First-principles data

## B19 WIr (Pmma), (100) surface, ending in WIr over WIr
r²SCAN results
work function φ: 5.0 eV

## rock-salt CdO, Liᵢ, in the growth that favours it most
r2SCAN with HSE06 band edges results
formation energy at the VBM for charge state +1: -0.27 eV
formation energy at the VBM for charge state 0: 0.62 eV

## Cu6Hg3As4S12 (R3), La on Hg's site
r2SCAN with HSE06 band edges results
(+/−) defect level above the top of the valence band: 1.01 eV
(+/−) defect level below the bottom of the conduction band: 0.24 eV

## C13H8AgF3N2O3S2 (P-1), F vacancy, site 2i at 0.33 0.92 0.91, in equilibrium with the phases into which the crystal would decompose
r2SCAN+rVV10 with HSE06 band edges results
formation energy at the VBM for charge state +1: 1.53 eV
formation energy at the VBM for charge state 0: 1.40 eV
formation energy at the VBM for charge state -1: 4.33 eV

## CdSe₄Zn₃ (P-43m, no. 215), V_Zn
r2SCAN with HSE06 band edges results
zero-phonon transition energy for electron capture by the q = -1 defect: 1.15 eV
structural relaxation energy after a defect of charge -1 captures an electron: 0.45 eV
average phonon energy ⟨ħω⟩ for electron trapping at a defect of charge -1: 16 meV
Huang–Rhys factor S (lower bound, electron capture, q = -1): 27.9
classical CC-diagram barrier to nonradiative electron trapping by a defect of charge -1: 0.27 eV
photoluminescence peak energy for radiative recombination of a conduction-band electron with the defect in charge state -1: 0.70 eV

## AgBaFSe (P4/nmm, no. 129), V_Se, in the growth that favours it most
r2SCAN with HSE06 band edges results
E_form (EF at midgap): 1.75 eV

## theta-Al₂Cu, single nickel impurity atom
r²SCAN results
remark: it replaces Cu; with a chemical potential of -0.48 eV for the replaced atom
solution energy referenced to the solute's elemental chemical potential: -1.38 eV

## molysite (Cl₃Fe), (10-14) facet, FeCl₂-terminated, with Cl beneath, from the bulk band edges
HSE results
ionization potential (IP): 9.1 eV